Relaxed structures from a DFT study of these cases:
- B on Si's site with added H near the interface of Si3N4 on Si(001)
- B on Si's site near the interface of Si3N4 on Si(001)

They can include metastable forms and reference structures, such as a clean host or a free molecule. Learned potentials proposed many of the starting structures, and made any amorphous part.

A periodic cell (BH19N72Si162, charge -2), relaxed in r2SCAN:
254
Lattice="11.5491 0 0 0 11.5491 0 0.5542 0.4135 28.1478" pbc="T T T"
N 6.866 3.533 0.026
Si 6.569 8.947 0.035
N 11.407 5.03 0.081
N 6.565 10.635 0.12
H 0.119 5.99 0.27
N 4.041 3.941 0.458
N 4.162 0.22 0.569
Si 9.719 0.457 0.796
Si 9.928 4.561 0.973
Si 9.724 8.468 0.965
Si 2.483 3.467 1.139
Si 5.644 3.804 1.211
Si 2.552 11.523 1.236
Si 2.819 7.733 1.332
Si 5.652 11.414 1.409
Si 5.217 7.838 1.545
Si 9.968 2.372 2.216
Si 2.128 5.673 2.349
Si 9.773 6.391 2.374
Si 5.887 5.813 2.513
Si 9.634 10.204 2.482
Si 5.992 1.923 2.575
Si 2.166 9.646 2.583
Si 2.267 1.814 2.701
Si 5.721 9.681 2.932
Si 8.034 2.172 3.726
Si 0.184 6.063 3.71
Si 0.201 2.157 3.79
Si 7.876 6.059 3.778
Si 0.098 9.889 3.778
Si 3.968 5.781 3.895
Si 7.829 9.854 3.96
Si 4.144 1.94 4.055
Si 3.845 9.743 4.226
Si 0.179 4.116 5.12
Si 7.927 4.087 5.125
Si 0.161 0.235 5.2
Si 7.889 0.282 5.228
Si 0.161 7.931 5.16
Si 4.045 3.935 5.309
Si 3.948 7.71 5.332
Si 7.855 7.893 5.257
Si 4.002 0.135 5.497
Si 9.823 4.069 6.531
Si 9.802 0.199 6.606
Si 2.06 4.04 6.575
Si 6.016 4.04 6.572
Si 5.931 7.848 6.616
Si 2.018 7.856 6.629
Si 9.806 7.867 6.586
Si 2.01 0.217 6.694
Si 6.008 0.201 6.691
Si 9.804 2.163 7.936
Si 2.036 2.164 8.002
Si 5.97 2.158 7.997
Si 2.049 5.939 7.977
Si 5.962 5.938 7.976
Si 9.804 5.946 7.972
Si 2.063 9.785 7.983
Si 5.966 9.773 7.985
Si 9.798 9.798 7.965
Si 4.002 2.167 9.319
Si 7.9 2.163 9.34
Si 4.003 5.962 9.306
Si 4.013 9.798 9.316
Si 11.682 2.166 9.366
Si 7.869 5.941 9.351
Si 11.712 5.929 9.368
Si 7.876 9.768 9.356
Si 11.711 9.786 9.361
Si 4.014 0.198 10.623
Si 7.87 0.206 10.64
Si 11.735 0.208 10.664
Si 3.992 4.081 10.713
Si 7.86 7.842 10.74
Si 4.009 7.866 10.699
Si 11.708 7.851 10.73
Si 7.844 4.056 10.77
Si 11.729 4.054 10.788
Si 2.121 0.281 12.017
Si 5.932 0.283 11.976
Si 9.798 11.699 11.978
Si 5.874 4.042 12.124
Si 9.788 4.074 12.111
Si 5.914 7.846 12.102
Si 9.787 7.8 12.103
Si 2.091 7.871 12.092
Si 2.126 4.05 12.159
Si 9.804 2.069 13.304
Si 2.082 9.885 13.323
Si 5.954 9.892 13.277
Si 9.79 9.773 13.352
Si 2.343 2.117 13.524
Si 5.68 2.115 13.479
Si 5.852 5.935 13.557
Si 9.787 5.937 13.596
Si 2.1 5.987 13.551
Si 7.794 2.022 14.519
Si 11.786 2.044 14.59
Si 4.037 10.095 14.598
B 4.02 2.109 14.747
Si 7.852 9.758 14.67
Si 11.71 9.795 14.704
Si 7.795 5.837 14.915
Si 11.752 5.922 14.976
Si 3.958 5.961 15.036
H 5.669 4.121 15.387
Si 4.091 8.234 15.919
Si 7.846 11.732 15.932
Si 3.994 0.49 16.01
Si 11.651 11.738 16.012
Si 4.316 3.672 16.113
Si 7.88 3.733 16.075
Si 11.768 3.8 16.11
Si 7.764 7.871 16.12
Si 11.839 7.982 16.228
H 9.605 9.791 17.143
Si 9.829 3.171 17.243
Si 9.696 0.696 17.274
Si 9.735 8.299 17.286
Si 5.98 11.709 17.35
Si 2.012 0.257 17.378
Si 5.875 8.518 17.415
Si 2.368 8.683 17.379
Si 6.207 3.141 17.627
Si 1.931 3.289 17.701
N 5.993 10.124 18.13
N 2.137 10.25 18.241
N 6.321 1.484 18.488
N 1.587 1.602 18.49
N 2.782 7.433 18.538
H 6.373 6.638 18.724
N 5.665 7.37 18.713
N 9.822 3.988 18.864
N 6.667 4.303 18.936
N 1.357 4.516 18.937
H 11.59 7.179 18.904
H 6.716 10.099 18.857
N 4.038 5.094 19.439
Si 4.194 6.822 19.382
N 11.144 9.887 19.431
Si 9.934 11.155 19.386
Si 1.37 7.326 19.527
Si 9.838 8.706 19.592
Si 8.245 4.049 19.652
Si 11.356 4.232 19.731
Si 1.264 10.148 19.765
Si 0.767 1.345 20.034
N 8.756 10.062 20.106
Si 6.444 1.659 20.214
Si 5.389 4.282 20.163
Si 2.484 4.888 20.24
N 10.657 0.835 20.282
H 10.037 1.623 20.439
N 1.647 8.732 20.54
N 7.843 2.607 20.621
N 0.501 2.904 20.649
N 5.128 2.687 20.697
N 1.767 6.332 20.813
N 1.597 11.521 20.811
H 4.011 10.217 20.878
N 9.32 7.755 20.981
H 6.139 8.652 21.041
N 8.407 5.042 21.074
N 4.181 7.172 21.174
N 10.971 5.06 21.259
N 6.014 0.552 21.524
Si 2.6 7.723 21.512
H 6.53 5.776 21.584
Si 8.366 9.209 21.576
N 5.798 5.08 21.657
Si 9.614 6.137 21.661
N 6.637 9.208 21.736
N 3.098 4.369 21.804
N 4.002 10.385 21.886
Si 11.26 3.483 22.025
Si 8.308 3.587 21.982
Si 4.901 1.788 22.146
Si 4.301 5.693 22.185
Si 2.661 11.467 22.211
Si 5.716 10.563 22.286
N 3.187 1.565 22.365
N 9.795 2.784 22.387
H 11.605 8.733 22.432
Si 2.515 3.1 22.817
H 11.034 11.575 22.791
N 11.323 7.977 23.046
N 2.429 8.078 23.104
N 0.831 3.036 23.208
N 8.975 9.537 23.222
N 9.303 6.412 23.407
N 7.996 3.806 23.705
N 5.451 2.028 23.815
Si 9.829 8.082 23.811
N 2.113 10.837 23.805
N 10.904 11.521 23.803
N 8.233 0.941 23.857
Si 9.113 2.415 23.897
N 4.232 5.939 23.901
Si 1.121 7.43 23.917
N 6.065 10.814 24.003
N 1.369 5.787 24.081
H 4.448 7.92 24.232
Si 9.24 11.075 24.166
Si 2.681 9.246 24.304
Si 6.597 0.876 24.434
N 3.089 3.521 24.366
H 0.602 5.27 24.497
Si 8.403 5.324 24.463
Si 2.837 5.197 24.726
N 4.312 8.814 24.695
Si 11.991 2.74 24.827
Si 0.812 11.535 24.763
N 7.053 6.296 24.88
Si 5.504 5.633 25.003
N 10.284 2.504 25.071
Si 4.474 2.791 25.057
N 1.419 8.428 25.32
Si 5.566 9.765 25.282
N 1.3 1.483 25.529
N 10.108 8.391 25.544
N 5.247 4.134 25.784
N 8.822 10.832 25.849
N 11.953 4.081 25.893
N 9.122 4.884 26.005
N 11.901 10.71 26.139
N 6.586 1.001 26.184
Si 10.314 3.72 26.241
Si 11.675 9.031 26.25
N 3.934 1.728 26.31
N 6.993 8.835 26.279
Si 8.832 9.219 26.345
Si 6.777 7.07 26.434
N 2.821 5.334 26.472
N 4.759 10.573 26.521
N 5.201 6.515 26.56
Si 2.313 1.716 26.931
Si 5.045 0.63 26.995
H 4.041 10.034 26.987
Si 8.011 11.933 27.024
Si 1.424 4.575 27.146
Si 4.448 5.06 27.059
H 10.268 3.26 27.627
Si 8.592 5.083 27.672
N 7.796 6.581 27.683
Si 12.005 11.074 27.816
N 9.041 1.325 27.896
N 2.064 3.183 27.93
H 2.992 8.333 28.049
N 11.611 9.245 28.021
N 2.045 11.883 27.99
H 7.758 2.978 28.121
H 8.389 7.311 28.068
N 8.851 8.997 28.057

A periodic cell (BH19N72Si162, charge -2), relaxed in r2SCAN:
254
Lattice="11.5491 0 0 0 11.5491 0 0.5542 0.4135 28.1478" pbc="T T T"
N 6.865 3.535 0.02
Si 6.569 8.949 0.044
N 11.401 5.03 0.082
N 6.558 10.637 0.113
H 0.134 5.979 0.297
N 4.045 3.935 0.459
N 4.163 0.221 0.566
Si 9.718 0.456 0.802
Si 9.925 4.562 0.979
Si 9.723 8.466 0.972
Si 2.487 3.463 1.145
Si 5.649 3.801 1.215
Si 2.554 11.518 1.236
Si 2.831 7.724 1.328
Si 5.653 11.415 1.411
Si 5.224 7.83 1.547
Si 9.974 2.373 2.216
Si 2.138 5.668 2.353
Si 9.778 6.392 2.38
Si 5.899 5.807 2.518
Si 9.642 10.203 2.485
Si 6.001 1.919 2.576
Si 2.175 9.633 2.575
Si 2.275 1.808 2.699
Si 5.731 9.677 2.929
Si 8.046 2.162 3.727
Si 0.195 6.059 3.711
Si 0.212 2.153 3.784
Si 7.887 6.05 3.787
Si 0.114 9.878 3.768
Si 3.978 5.774 3.898
Si 7.84 9.845 3.959
Si 4.152 1.933 4.051
Si 3.853 9.73 4.22
Si 0.196 4.107 5.12
Si 7.943 4.075 5.132
Si 0.187 0.223 5.184
Si 7.912 0.269 5.232
Si 0.176 7.926 5.163
Si 4.058 3.926 5.31
Si 3.96 7.702 5.336
Si 7.871 7.887 5.265
Si 4.019 0.122 5.489
Si 9.846 4.053 6.532
Si 9.844 0.177 6.589
Si 2.076 4.027 6.579
Si 6.031 4.027 6.574
Si 2.032 7.845 6.636
Si 5.944 7.838 6.619
Si 9.826 7.858 6.591
Si 2.028 0.2 6.69
Si 6.023 0.187 6.684
Si 9.845 2.132 7.911
Si 2.06 2.145 7.998
Si 5.99 2.139 7.989
Si 2.067 5.926 7.981
Si 5.981 5.925 7.974
Si 9.829 5.934 7.969
Si 2.083 9.775 7.99
Si 5.983 9.767 7.981
Si 9.836 9.796 7.962
Si 4.024 2.145 9.315
Si 7.944 2.123 9.297
Si 4.023 5.947 9.308
Si 7.894 5.927 9.341
Si 4.032 9.785 9.324
Si 7.905 9.779 9.332
Si 11.709 2.146 9.367
Si 0.186 5.914 9.379
Si 0.192 9.766 9.384
Si 4.024 0.185 10.637
Si 7.87 0.201 10.649
Si 11.75 0.195 10.682
Si 7.902 4.006 10.714
Si 4.011 4.061 10.704
Si 4.022 7.849 10.704
Si 7.913 7.852 10.702
Si 0.211 4.032 10.793
Si 11.75 7.822 10.763
Si 2.137 0.259 12.041
Si 5.926 0.285 12.005
Si 5.947 3.962 12.027
Si 5.975 7.884 12.025
Si 9.802 11.684 11.982
Si 9.809 4.057 12.098
Si 2.139 7.826 12.142
Si 9.805 7.788 12.104
Si 2.159 4.024 12.17
Si 9.803 2.06 13.298
Si 6.175 5.904 13.271
Si 2.085 9.857 13.341
Si 5.965 9.876 13.284
Si 9.8 9.76 13.356
Si 2.343 2.105 13.545
Si 5.669 2.136 13.514
Si 2.114 5.922 13.62
Si 9.811 5.923 13.583
H 4.928 5.811 14.318
Si 7.793 2.023 14.521
Si 11.775 2.027 14.596
Si 4.041 10.034 14.606
Si 7.858 9.746 14.673
Si 11.709 9.783 14.723
B 4.003 2.155 14.827
Si 7.844 5.844 14.903
Si 11.753 5.925 14.998
Si 3.627 5.875 15.454
Si 7.832 11.727 15.926
Si 3.988 0.455 16.021
Si 4.062 8.2 15.995
Si 11.639 11.731 16.029
Si 7.848 3.744 16.071
Si 11.717 3.796 16.102
Si 7.737 7.87 16.132
Si 11.832 7.976 16.254
Si 3.942 3.573 16.427
H 9.575 9.79 17.166
Si 9.67 0.686 17.278
Si 9.787 3.158 17.262
Si 9.716 8.297 17.293
Si 5.97 11.72 17.346
Si 2.341 8.709 17.413
Si 2.002 11.801 17.391
Si 5.866 8.533 17.451
Si 6.133 3.203 17.608
Si 1.816 3.279 17.717
N 5.995 10.147 18.152
N 2.119 10.271 18.284
N 6.272 1.539 18.451
N 1.598 1.625 18.499
N 2.765 7.467 18.582
H 6.369 6.674 18.789
N 5.656 7.399 18.763
N 9.8 3.996 18.866
N 6.634 4.326 18.927
N 1.345 4.514 18.937
H 11.569 7.184 18.92
H 6.733 10.125 18.866
N 4.016 5.114 19.438
Si 4.176 6.847 19.41
N 11.123 9.893 19.439
Si 9.915 11.158 19.388
Si 8.216 4.064 19.647
Si 1.343 7.345 19.551
Si 9.816 8.711 19.597
Si 11.332 4.242 19.741
Si 1.236 10.157 19.797
Si 0.76 1.359 20.049
N 8.739 10.072 20.113
Si 6.411 1.683 20.193
Si 5.366 4.301 20.169
N 10.648 0.855 20.254
Si 2.469 4.899 20.251
H 10.028 1.642 20.412
N 7.818 2.619 20.606
N 1.607 8.742 20.577
N 5.101 2.705 20.692
N 0.489 2.919 20.653
N 1.742 6.335 20.823
N 1.573 11.537 20.829
H 3.995 10.247 20.87
N 9.3 7.762 20.985
H 6.138 8.681 21.012
N 8.386 5.049 21.07
N 4.155 7.177 21.194
N 10.949 5.068 21.258
N 5.992 0.563 21.499
Si 2.575 7.727 21.532
H 6.513 5.791 21.591
Si 8.351 9.217 21.585
N 5.78 5.096 21.658
Si 9.591 6.147 21.664
N 6.622 9.217 21.732
N 3.086 4.376 21.808
N 3.987 10.397 21.882
Si 11.245 3.491 22.033
Si 8.292 3.59 21.976
Si 4.887 1.797 22.143
Si 4.284 5.702 22.202
Si 2.649 11.475 22.226
Si 5.702 10.574 22.28
N 3.173 1.575 22.365
N 9.779 2.784 22.374
H 11.601 8.733 22.445
Si 2.503 3.108 22.825
H 11.031 11.567 22.794
N 11.315 7.976 23.054
N 2.417 8.076 23.122
N 0.818 3.045 23.21
N 8.965 9.54 23.224
N 9.288 6.416 23.406
N 7.986 3.809 23.697
N 8.225 0.943 23.85
N 5.444 2.032 23.808
Si 9.819 8.084 23.818
N 2.105 10.838 23.811
N 10.896 11.522 23.804
Si 9.102 2.418 23.891
N 4.22 5.942 23.912
Si 1.108 7.432 23.936
N 6.055 10.822 23.994
N 1.358 5.789 24.094
H 4.444 7.924 24.229
Si 9.232 11.079 24.168
Si 2.674 9.247 24.318
Si 6.59 0.881 24.434
N 3.08 3.525 24.369
H 0.594 5.272 24.52
Si 8.391 5.326 24.465
Si 2.827 5.199 24.74
N 4.309 8.819 24.691
Si 11.984 2.742 24.832
Si 0.802 11.537 24.77
N 7.042 6.298 24.877
Si 5.495 5.636 25.011
N 10.275 2.511 25.061
Si 4.467 2.792 25.059
N 1.412 8.431 25.333
Si 5.566 9.768 25.279
N 1.294 1.485 25.529
N 10.101 8.394 25.546
N 5.241 4.134 25.784
N 8.813 10.834 25.846
N 11.946 4.078 25.901
N 9.115 4.886 26
N 11.888 10.714 26.144
N 6.583 1.007 26.18
Si 10.304 3.721 26.241
N 3.929 1.726 26.305
N 6.989 8.837 26.272
Si 11.667 9.035 26.261
Si 8.824 9.222 26.348
Si 6.771 7.074 26.435
N 2.817 5.334 26.482
N 4.754 10.578 26.513
N 5.196 6.515 26.563
Si 2.311 1.714 26.935
Si 5.043 0.631 26.995
H 4.053 10.031 26.995
Si 8.008 11.935 27.024
Si 4.446 5.058 27.066
Si 1.419 4.572 27.156
H 10.246 3.252 27.622
Si 8.591 5.085 27.674
N 7.797 6.584 27.676
Si 12.002 11.075 27.824
N 9.044 1.32 27.893
N 2.065 3.179 27.93
H 3.003 8.319 28.044
N 11.608 9.244 28.025
N 2.045 11.88 27.988
H 7.758 2.98 28.116
H 8.385 7.314 28.069
N 8.85 9.002 28.058

A periodic cell (BH19N72Si162, charge -2), relaxed in r2SCAN:
254
Lattice="11.5491 0 0 0 11.5491 0 0.5542 0.4135 28.1478" pbc="T T T"
N 6.861 3.531 0.031
Si 6.565 8.943 0.043
N 11.401 5.024 0.087
N 6.557 10.632 0.12
H 0.124 5.978 0.291
N 4.038 3.935 0.465
N 4.157 0.214 0.571
Si 9.714 0.451 0.805
Si 9.923 4.555 0.98
Si 9.721 8.462 0.971
Si 2.479 3.462 1.149
Si 5.641 3.8 1.22
Si 2.547 11.518 1.241
Si 2.814 7.725 1.34
Si 5.647 11.41 1.414
Si 5.212 7.83 1.55
Si 9.964 2.367 2.224
Si 2.125 5.666 2.364
Si 9.768 6.384 2.384
Si 5.884 5.807 2.525
Si 9.633 10.195 2.49
Si 5.987 1.917 2.583
Si 2.162 9.638 2.59
Si 2.264 1.807 2.709
Si 5.718 9.674 2.935
Si 8.03 2.164 3.734
Si 0.179 6.055 3.724
Si 0.196 2.148 3.8
Si 7.874 6.05 3.791
Si 0.096 9.877 3.788
Si 3.966 5.772 3.91
Si 7.826 9.841 3.965
Si 4.141 1.93 4.066
Si 3.843 9.732 4.233
Si 0.177 4.105 5.135
Si 7.925 4.077 5.139
Si 0.158 0.224 5.209
Si 7.888 0.269 5.229
Si 0.157 7.923 5.177
Si 4.043 3.925 5.323
Si 3.945 7.703 5.346
Si 7.852 7.884 5.271
Si 4.001 0.122 5.506
Si 9.821 4.058 6.547
Si 9.796 0.184 6.612
Si 2.058 4.029 6.591
Si 6.015 4.03 6.588
Si 2.016 7.845 6.646
Si 5.928 7.837 6.633
Si 9.8 7.858 6.606
Si 2.007 0.202 6.703
Si 6.014 0.186 6.694
Si 9.801 2.144 7.943
Si 2.038 2.146 8.011
Si 5.974 2.138 8.001
Si 2.05 5.927 7.996
Si 5.954 5.927 7.997
Si 9.801 5.935 7.991
Si 2.063 9.775 8
Si 5.967 9.766 7.997
Si 9.792 9.793 7.986
Si 4.011 2.149 9.319
Si 3.998 5.949 9.335
Si 4.018 9.782 9.329
Si 7.9 2.149 9.352
Si 11.679 2.144 9.371
Si 7.865 5.93 9.37
Si 11.711 5.917 9.388
Si 7.867 9.759 9.384
Si 11.708 9.773 9.379
Si 4.014 0.186 10.634
Si 7.858 0.203 10.669
Si 11.738 0.195 10.686
Si 3.989 4.051 10.719
Si 4 7.857 10.722
Si 7.845 4.04 10.786
Si 11.715 4.026 10.793
Si 7.856 7.826 10.772
Si 11.694 7.842 10.753
Si 2.131 0.265 12.043
Si 5.913 0.28 12.013
Si 9.795 11.682 11.995
Si 2.113 3.983 12.136
Si 5.872 4.021 12.126
Si 9.788 4.069 12.126
Si 5.903 7.829 12.122
Si 9.784 7.774 12.134
Si 2.078 7.878 12.097
H 3.833 6.006 12.532
Si 9.805 2.06 13.308
Si 2.073 9.869 13.334
Si 5.963 9.873 13.289
Si 2.425 5.934 13.426
Si 9.796 9.756 13.372
Si 2.341 2.104 13.543
Si 5.672 2.125 13.516
Si 5.831 5.907 13.559
Si 9.842 5.915 13.635
Si 7.795 2.021 14.529
Si 11.781 2.027 14.602
Si 4.04 10.035 14.602
Si 7.856 9.742 14.688
Si 11.714 9.778 14.727
B 4.015 2.144 14.823
Si 7.807 5.84 14.9
Si 0.346 5.916 14.908
Si 4.061 5.853 15.192
Si 7.847 11.725 15.932
Si 4.004 0.449 16.009
Si 4.127 8.19 15.972
Si 11.649 11.727 16.026
Si 7.881 3.745 16.078
Si 11.731 3.817 16.086
Si 7.772 7.856 16.146
Si 11.855 7.945 16.226
Si 4.008 3.585 16.399
H 9.616 9.789 17.154
Si 9.689 0.683 17.28
Si 9.816 3.154 17.262
Si 9.754 8.295 17.286
Si 5.984 11.717 17.348
Si 2.368 8.675 17.382
Si 2.023 11.794 17.374
Si 5.899 8.536 17.454
Si 6.161 3.197 17.61
Si 1.837 3.288 17.696
N 6.021 10.148 18.159
N 2.143 10.251 18.25
N 6.287 1.534 18.454
N 1.627 1.627 18.481
N 2.785 7.438 18.557
H 6.392 6.676 18.791
N 5.676 7.398 18.764
N 9.821 3.992 18.869
N 6.654 4.323 18.929
N 1.365 4.511 18.93
H 11.589 7.177 18.906
H 6.766 10.134 18.866
N 4.037 5.105 19.44
Si 4.196 6.836 19.4
N 11.147 9.889 19.437
Si 9.94 11.155 19.385
Si 1.366 7.333 19.532
Si 8.236 4.059 19.645
Si 9.839 8.707 19.592
Si 11.352 4.241 19.736
Si 1.264 10.148 19.769
Si 0.788 1.359 20.031
N 8.763 10.07 20.114
N 10.677 0.853 20.247
Si 6.427 1.679 20.193
Si 5.387 4.297 20.169
Si 2.486 4.892 20.246
H 10.057 1.643 20.389
N 7.834 2.614 20.605
N 0.512 2.916 20.648
N 1.639 8.734 20.552
N 5.119 2.702 20.695
N 1.756 6.329 20.813
N 1.604 11.531 20.802
H 4.007 10.224 20.874
N 9.317 7.758 20.983
H 6.155 8.684 21.003
N 8.402 5.044 21.069
N 4.169 7.17 21.19
N 10.965 5.062 21.259
N 6.006 0.56 21.502
Si 2.588 7.719 21.521
H 6.524 5.79 21.595
Si 8.367 9.214 21.58
N 5.795 5.09 21.663
Si 9.606 6.142 21.662
N 6.638 9.216 21.727
N 3.097 4.372 21.808
N 4.001 10.39 21.883
Si 11.258 3.482 22.026
Si 8.306 3.586 21.974
Si 4.899 1.794 22.142
Si 4.296 5.697 22.198
Si 2.662 11.47 22.213
Si 5.716 10.57 22.277
N 3.185 1.57 22.362
N 9.792 2.778 22.375
H 11.602 8.731 22.442
Si 2.513 3.103 22.822
H 11.032 11.567 22.794
N 11.319 7.972 23.051
N 2.421 8.074 23.112
N 0.827 3.037 23.209
N 8.972 9.535 23.226
N 9.295 6.41 23.407
N 7.996 3.804 23.695
N 5.449 2.028 23.812
Si 9.824 8.079 23.817
N 2.109 10.837 23.803
N 10.9 11.519 23.805
N 8.231 0.939 23.855
Si 9.111 2.413 23.889
N 4.226 5.937 23.911
Si 1.115 7.428 23.928
N 6.062 10.816 23.995
N 1.364 5.785 24.09
H 4.446 7.921 24.227
Si 9.236 11.073 24.17
Si 2.678 9.245 24.307
Si 6.595 0.876 24.435
N 3.085 3.52 24.369
H 0.597 5.27 24.511
Si 8.397 5.32 24.464
Si 2.832 5.195 24.736
N 4.31 8.815 24.69
Si 11.99 2.739 24.83
Si 0.808 11.534 24.767
N 7.047 6.292 24.881
Si 5.499 5.63 25.012
N 10.282 2.506 25.063
Si 4.471 2.787 25.06
N 1.416 8.43 25.326
Si 5.566 9.765 25.277
N 1.297 1.482 25.53
N 10.104 8.389 25.548
N 5.243 4.13 25.789
N 11.949 4.077 25.9
N 8.817 10.829 25.851
N 9.115 4.877 26.004
N 11.895 10.71 26.142
N 6.583 1 26.184
Si 10.307 3.715 26.242
N 3.931 1.724 26.311
N 6.989 8.832 26.278
Si 11.67 9.031 26.256
Si 8.826 9.217 26.349
Si 6.774 7.068 26.437
N 2.818 5.33 26.481
N 4.756 10.572 26.515
N 5.198 6.51 26.566
Si 2.311 1.712 26.936
Si 5.042 0.626 26.998
H 4.047 10.028 26.988
Si 8.007 11.929 27.028
Si 4.445 5.055 27.067
Si 1.419 4.57 27.155
H 10.256 3.248 27.624
Si 8.589 5.078 27.675
N 7.797 6.578 27.682
Si 12 11.072 27.822
N 9.039 1.317 27.899
N 2.062 3.177 27.935
N 11.606 9.243 28.024
N 2.041 11.879 27.993
H 7.752 2.975 28.126
H 8.387 7.307 28.071
H 2.986 8.319 28.057
N 8.847 8.996 28.061
